DFT results

## amorphous SiO2 with 4.1×10¹⁴ OH/cm², tricarbonyl(trimethylenemethane)ruthenium adsorbed on a full inhibitor layer of (dimethylamino)trimethylsilane (bound by SiMe3(NMe2) + H* → SiC3H9* + C2H7N; 2.8 per nm²), 1.45 nm² of surface per supercell
r2SCAN+rVV10 results
remark: one patch of a glass that a learned potential made; the slab has a lower form
shortest distance from the molecule's O to the surface's Si: 3.42 Å
z(Ru, precursor) − z(top heavy atom, undisturbed layer): 1.5 Å
q_Bader of the adsorbed molecule: -0.02 e

## amorphous HfO2 with 6.7×10¹⁴ OH/cm², reaction O-[C4H12NSi]* + HfCp2Me2 → O-Hf(C5H5)2Me* + [C4H12NSi]Me (HfCp2Me2 = bis(cyclopentadienyl)dimethylhafnium) at a full inhibitor layer of bis(dimethylamino)dimethylsilane (bound by SiMe2(NMe2)2 + H* → SiC4H12N* + C2H7N; 1.7 per nm²), 1.19 nm² of surface per supercell
HSE06-D3(BJ)//r2SCAN+rVV10 results
remark: not checked against measurements; one patch of a glass that a learned potential made
reaction energy from the separated reactants to the adsorbed products: -0.99 eV
ΔEr for non-interacting reactants going to non-interacting products: 0.25 eV

## polar Pca2₁ phase of Hf0.5Zr0.5O2 with 6.25 cat.% Si, lattice-matched to the polar phase's (001) plane under -2% biaxial strain, own minimum-energy orientation, cation disorder from a single Hf15Zr15Si2O64 SQS
HSE06 on r2SCAN+rVV10 geometries results
remark: not checked against measurements
shift of the highest occupied level from its position in the polar Pca2_1 film, using anion alignment: -0.04 eV
ΔEC relative to the polar Pca21 film (aligned at the anions): 0.09 eV

## the reaction BO* → B* + O* on Si-terminated NbSi2(10-12)
rev-vdW-DF2 results
remark: this method missed its lab check
forward barrier Ea,fwd, referenced to the adsorbed reactant: 0.67 eV

## a-HfSiO4, one H2 molecule, guest stationary in the most stable position of one cell, its centre 2.69 Å from the nearest atom of the empty glass, nearest guest–host pair H–O at 2.36 Å
r2SCAN+rVV10 results
remark: a learned potential made the glass
harmonic wavenumber ν̃ of the highest-frequency guest mode in a rigid glass matrix: 4380 cm⁻¹
guest harm. vib. freq. (2nd highest, glass fixed): 380 cm⁻¹
guest harm. vib. freq. (3rd highest, glass fixed): 280 cm⁻¹
4th highest harmonic frequency of the guest (host atoms fixed): 230 cm⁻¹
5th highest harmonic frequency of the guest (host atoms fixed): 190 cm⁻¹
6th highest harmonic frequency of the guest (host atoms fixed): 150 cm⁻¹

## Si [Fd-3m], (111) cleavage with Zn replacing Si atoms at the fracture plane, Zn areal density 1.95 nm⁻², i.e. 1 per 4 in-plane primitive cells, uncharged cell, interlayer spacing 2.36 Å at the cut
r²SCAN results
remark: not checked against measurements; may depend on the slab's thickness; less certain, as the guest may lift the face's reconstruction
segregation energy per Zn atom from the bulk to the relaxed fracture surface (negative for an embrittler): -1.67 eV
relative shift of the relaxed separation work from the pure-crystal value: -17.2 %
relaxed W_sep (total for the two surfaces): 2.51 J m⁻²

## Ni(111) with an adlayer of I atoms, slab area 0.85 × 10⁻¹⁴ cm² per cell
rev-vdW-DF2 results
eΦ at an adsorbate coverage of 8.3 per nm²: 4.74 eV
mean Bader charge per adsorbate at 8.3 per nm²: -0.16 e

## dissociative ionization of gas-phase GeF2Br by electron impact to give GeFBr⁺ + F + 2e⁻
ωB97M-V//ωB97X-D3(BJ) results
remark: not checked against measurements
0 K thermochemical limit for the reaction: 13.41 eV

## zinc blende Si0.5Ge0.5, Si self-interstitial, an ordered alloy, charge +1, spin 1/2, about C1 symmetry, nucleus: Si with 5 Ge at 2.37 to 2.69 Å, 4.88 Å from the atom with the most spin
r2SCAN on HSE06 geometries results
remark: this charge is never the stable one; sensitive to the k-mesh; rough, as it's sensitive to the k-mesh; the isotropic part lacks core polarization
²⁹Si Fermi contact term: -22.9 MHz
axial component b of the ²⁹Si hyperfine tensor (A∥ = a + 2b): -3.44 MHz

## 4H-SiC [P63mc], vacancy of C next to a vacancy of Si, 4H polytype, charge 0, spin 1, on the hexagonal site of Si and the quasi-cubic site of C, about Cs symmetry, nucleus: Si with 4 C at 1.83 to 1.91 Å, 1.83 Å from the atom with the most spin, mean of 2 alike, the 3rd highest in isotropic coupling's size of 3 such
HSE06 results
remark: the ground state is unsure
∫(ρ↑ − ρ↓) dV over the atom's Voronoi cell: 0.011 electrons
Ns↑ − Ns↓ in the atom's PAW sphere: -0.002 electrons
p-projected spin magnetization within the atom's PAW sphere: -0.004 electrons
d-projected spin magnetization within the atom's PAW sphere: 0.009 electrons

## tetragonal rutile SnO2, N-on-O substitution, charge q = 0, spin moment 1 μB, orientationally averaged
HSE06 (partly with r2SCAN force constants) + T-matrix and Boltzmann transport results
remark: the same calculation in r2SCAN missed its lab check; leaves out scattering by the defect's spin or reorientation
κ_lat(300 K) at a defect concentration of 1×10¹⁷ cm⁻³: 47.7 W m⁻¹ K⁻¹
lattice thermal conductivity at 300 K for a defect concentration of 1 × 10¹⁸ cm⁻³: 47.7 W m⁻¹ K⁻¹
lattice heat conductivity for 1 × 10¹⁹ defects per cubic centimeter at 300 K: 47.6 W m⁻¹ K⁻¹
lattice thermal conductivity at 300 K for a defect concentration of 1 × 10²⁰ cm⁻³: 46.3 W m⁻¹ K⁻¹
phonon heat conductivity for 1 × 10²¹ defects per cubic centimeter at 300 K: 38.2 W m⁻¹ K⁻¹

## gallium zinc oxide (amorphous, 5 Ga per 1 Zn), O atom (bonded to 1 Ga and 2 Zn; 3.45 Å from the defect) at an O vacancy holding two H (charge +2; as one H on metal and a hydroxyl; the missing O was bonded to 2 Ga and 2 Zn; nearest metals Ga at 1.8 Å, Zn at 2.2 Å, Ga at 2.3 Å, Zn at 2.5 Å and Ga at 3.2 Å)
LAK on r2SCAN geometries results
remark: such values missed their lab check; a learned potential made the glass
¹⁷O quadrupole coupling C_Q (eQV_zz/h): 4.36 MHz

## pristine (0001) facet of Ru, ordered monolayer of the carboxylic acid C12H24O3 (R-COOH → RCOO* + ½ H2, R = 11-hydroxyundecyl), 5.29 molecules per square nanometre, with 1 in the computational cell
BEEF-vdW on rev-vdW-DF2 geometries results
remark: this kind of calculation missed its lab check; such changes were mostly too negative
work function difference (coated minus uncoated): -2.01 eV

## In1 P1 [F-43m], [221] tensile deformation with full transverse and shear relaxation
r²SCAN results
Young's modulus E in the linear elastic regime: 102 GPa

## O_i point defect near the interface of a-HfO2 on a-InGaZn4O7, a-InGaZn4O7, distance to interface 1: 7.1 Å, bonded neighbors at q = 0: 1 In, 1 O, 1 Zn, at q = -2: 1 Ga, 1 In, 1 Zn
HISS results
remark: one site in one model; a metastable level in HSE06; the glass itself may hold the carrier; the defect moves or rebonds away from this site; the same calculation in HSE06 missed its lab check
0/-1 trap level above the valence band edge of amorphous InGaZn4O7: 2.65 eV

## sinoite (Si2N2O), O-on-N antisite defect next to a F-on-O substitution, charge -2, atom: O with 2 Si at 1.60 to 1.76 Å, 2.4 Å from the defect
HSE06 ΔSCF on r2SCAN geometries results
remark: such values missed their lab check
O 1s core-level shift relative to the perfect crystal: -2.63 eV

## homogeneous gas-phase protolytic reaction between GeH4 and HCl producing GeH3Cl and H2
PW6B95-D3(BJ)//ωB97X-D3(BJ) results
remark: the same calculation in ωB97M-V missed its lab check on activation energies
298 K activation enthalpy for the singlet channel measured from the separated-reactant asymptote: 160.7 kJ/mol

## Ge, substitutional C dopant, neutral, defect concentration 1 × 10²⁰ cm⁻³
PBEsol (partly with r2SCAN force constants) + T-matrix and Boltzmann transport results
remark: the same calculation in r2SCAN missed its lab check; the host's gap nearly or wholly closes in this functional; sensitive to a small gap between the defect's levels
relative decrease in lattice thermal conductivity κL at 300 K: 19 %
increase in inverse thermal conductivity at 300 K: 4.8 m K/kW

## bond-breaking step that turns adsorbed BBB into adsorbed B2 plus boron adatom on Al/Ir-terminated IrAl(110)
r2SCAN+rVV10//rev-vdW-DF2 results
remark: not checked against measurements
reaction energy relative to isolated adsorbed species, without coadsorbate interactions: 0.16 eV

## amorphous phase of In-Ga-Zn-O with 2:2:1 cation stoichiometry, In atom (neighbours O at 2.07, 2.11, 2.11, 2.22 and 2.22 Å; nearest metal Ga at 3.27 Å; 2.59 Å from the defect) at interstitial H (charge +1; as a hydroxyl; nearest metals In at 2.6 Å, In at 2.8 Å, In at 2.9 Å, In at 3.0 Å and Ga at 3.1 Å)
r²SCAN results
remark: such values missed their lab check, which had only other elements; a learned potential made the glass; the sign means little, as η is near 1
indium-115 quadrupolar coupling C_Q: 183 MHz
electric-field-gradient (EFG) asymmetry η: 1

## [Cu(NH3)6]²⁺ dissolved in water, doublet state, octahedral geometry
ωB97M-V/SMD//B3LYP-D4 with 12 explicit outer waters results
total outer-water charge (IAO): 0.14 e

## the gas-phase reaction [Al(NMe2)3]2 → 2 Al(NMe2)3
PBE0-D3(BJ) results
remark: not checked against measurements
ΔH_diss(298 K): 200.9 kJ/mol
reaction entropy ΔSr (298 K, 1 bar): 208 J/(mol K)

## low-density amorphous InGaZnO4 (5.53 g/cm³), O atom (bonded to 1 Ga and 3 Zn; 3.80 Å from the defect) at an O vacancy holding two H (charge 0; as two H on metals; the missing O was bonded to 1 In, 1 Ga and 1 Zn; nearest metals Zn at 2.6 Å, In at 2.6 Å, Ga at 2.7 Å, Zn at 2.9 Å and Zn at 3.2 Å)
r²SCAN results
remark: such values missed their lab check; a learned potential made the glass
¹⁷O quadrupole coupling C_Q (eQV_zz/h): 2.38 MHz
electric-field-gradient (EFG) asymmetry η: 0.17

## CCCC(C)O* → CCCCC* + O* on the Al-terminated θ-CuAl2(001) surface
optB88-vdW//rev-vdW-DF2 results
remark: not checked against measurements; the surface itself rearranges
reaction energy relative to isolated adsorbed species, without coadsorbate interactions: -1.44 eV

## Si (Fd-3m) with Te on 3.12% of the Si sites (1.5×10²¹ cm⁻³), periodic array of neutral dopants, at the undoped r2SCAN lattice, no spin-orbit coupling
TASK on r2SCAN geometries results
remark: not checked against measurements
doping-induced shift of the lowest level of the split conduction band edge: -0.399 eV
CB-edge spectral weight in the lowest split level: 68 %
shift with doping of the next-to-lowest level of the split conduction band minimum (CBM): 0.168 eV
spectral weight of the second-lowest level formed by splitting of the conduction band edge Ec: 27 %

## HF2⁻-induced Si–O bond scission in Si(CH3)2(OH)–OSiH3 (low-k OSG cluster model) in aqueous solution, 1 M etchant, 3 more waters treated explicitly, associative channel
ωB97M-V/SMD//B3LYP-D4 results
remark: this method missed its lab check
gas-phase electronic component of the free-energy barrier at 25 °C: -54.8 kJ/mol
implicit solvation term in ΔG‡ (25 °C): 63.2 kJ/mol
zero-point correction to the Gibbs free energy barrier at 25 °C: 9.5 kJ/mol
thermal enthalpy contribution to the Gibbs free energy of activation at 25 °C: -0.1 kJ/mol
entropy term (-TΔS) of the free energy barrier at 25 °C: 52.1 kJ/mol

## wurtzite Al0.75Sc0.25N:Si with 6.25% cation-site substitution and 2.08% of cation sites vacant for charge compensation, (0001) film, +2% biaxial strain, one Al32Sc12Si3N48 SQS, single-domain
r2SCAN+rVV10 results
clamped-ion piezoelectric coefficient e33: -0.36 C m⁻²
internal-strain term of e33: 3.21 C m⁻²
unrelaxed-ion elastic constant C33: 371 GPa

## aluminum (100) surface, bare before adsorption, with 12.6 × 10¹⁴ O atoms/cm² adsorbed, periodic surface cell, 1.27 nm² in area
r2SCAN+rVV10 results
remark: a rebuilt layer, which a real surface needn't reach; from a provisional projection
mean O-Al ICOHP for added O bonded to 3 Al: -5.40 eV
mean ICOBI per O–Al bond, added O with 3 Al neighbors: 0.53

## FeSi-type PdAl, at the r2SCAN equilibrium geometry
r²SCAN results
mean Fermi velocity vF: 6.69 ×10⁵ m/s

## the aqueous cleavage of the Si-O bond of Si(OSiH3)2F-OSiH3 (a cluster model of SiO2) by H2O2 (keeping its O-O bond), 3 further explicit waters, etchant at 1 mol/L, associative path
ωB97M-V/SMD//B3LYP-D4 results
remark: this method missed its lab check; the change with temperature is unreliable
Gibbs free energy of activation ΔG‡ at 80 °C for the greatest climb from the reactants or any previously reached minimum: 91.8 kJ/mol
log10 of the reaction rate per bond in 1/s from the Eyring equation at 80 °C with 1 M etchant: -0.7

## 8-formula-unit anatase TiO2 cell containing 1 substitutional Nd_Ti and 1 interstitial H_i, stress-free P1 structure, lowest-energy arrangement identified, parent anatase axes, a ≤ b
LDA results
remark: the same calculation in PBEsol on the r2SCAN+rVV10 structure missed its lab check
ε∞,aa: 6.32
bb component of the electronic dielectric tensor: 5.93
ε∞ along c: 5.73

## polar Pca2₁ phase of ZrO2 with 6.25 cat.% Ce, (111) film, in-plane biaxial strain -2%, a single quasi-random Zr30Ce2O64 configuration
r2SCAN+rVV10 results
cell volume normalised by the number of cation sites: 33.64 Å³
average polar distortion amplitude per anion, measured from the fluorite positions: 0.287 Å
mean of the two in-plane normal stresses (positive in tension): -7.8 GPa